PhEt adsorbed on Mo(321) (PhEt: ethylbenzene) was studied in r2SCAN+rVV10//rev-vdW-DF2 (remark: the same calculation in rev-vdW-DF2 missed its lab check on binding energies), where its free energy of adsorption with harmonic vibrational contributions at 200 °C and 10 Pa equals -1.69 eV, its free energy of adsorption with harmonic vibrational contributions at 300 °C and 10 Pa equals -1.39 eV and its free energy of adsorption with harmonic vibrational contributions at 400 °C and 10 Pa equals -1.10 eV. an O vacancy in amorphous In-Ga-Zn oxide (In:Ga:Zn = 2:1:1) (mean over samples) was studied in HSE06 (relaxed in HSE06) (remark: a learned potential made the glass; not checked against measurements), where its long-range migration barrier from the lowest-energy site, charge state +2 equals 1.29 eV. hydroxylated m-HfO$_{2}$($\bar{1}$11) (2.3 terminal and 2.3 bridging OH nm⁻²) after exchange of 0.8 OH nm⁻² for Br (surface area of 1.31 nm² per cell) was studied in HSE06//r2SCAN+rVV10, where its E$_{vac}$(modified) − E$_{vac}$(unmodified), each relative to the potential deep in the slab equals -0.15 eV. wurtzite GaN ((0001) film at -3% biaxial strain, uniform polarization reversal through the layered hexagonal structure) was studied in r2SCAN meta-GGA (remark: not checked against measurements), where its ferroelectric switching energy barrier equals 693.8 meV per formula unit. Within HSE06 hybrid DFT, V_O–H complex near the a-HfO$_{2}$/a-InGa$_{3}$Zn$_{2}$O$_{8}$ interface (within non-crystalline HfO$_{2}$, 2.0 Å from interface no. 1) (remark: one site in one model; includes a wider rearrangement of the stack; a lower structure may be missing; the passivant doesn't stay bonded at the defect; not checked against measurements) is found to have a passivation energy with respect to molecular H$_{2}$ for E$_{F}$ at midgap of amorphous InGa$_{3}$Zn$_{2}$O$_{8}$ (exothermic < 0) of -2.67 eV. A neutral Si atom on Ga's site in clean GaAs(001)-β2(2×4) (2.55 nm² cell) was studied in r2SCAN+rVV10 (remark: the reference has a trapped carrier, so it depends on that one's depth), where its mean length of the Si atom's bonds to the host (in the second atomic layer (a fourfold site)) equals 2.41 Å, its mean length of the Si atom's bonds to the host (in the second atomic layer (a threefold site)) equals 2.37 Å and its mean Si-host bond distance (Si in the 6th atomic layer) equals 2.38 Å. the precursor complex in the gas-phase ligand metathesis of IrCl(CO)$_{3}$ with BH$_{3}$ giving IrH(CO)$_{3}$ and BH$_{2}$Cl (2S+1 = 1) was studied in PBE0-D3(BJ)//ωB97X-D3(BJ) (remark: not checked against measurements), where its H$_{rel}$ (298 K, separated reactants as zero) equals -43.5 kJ mol⁻¹. Within RPBE ΔSCF on r2SCAN+rVV10 geometries, a surface O atom (bonded to 3 Ru, and to W of the adsorbate; level with the adsorbate-free surface's top heavy atom) beside reacted WOCl4 (split into Cl3OW (on O and Ru) and Cl (on Ru)) on Ru(0001) with a quarter monolayer of atomic oxygen adsorbed at hcp hollows in a (2×2) arrangement (areal coverage of 0.99 per square nanometer) (remark: its lab check passed, but had no case like this; other products may be lower) is found to have an O 1s core-level binding energy relative to E$_{F}$ (calibrated against one experimental peak) of 530.50 eV.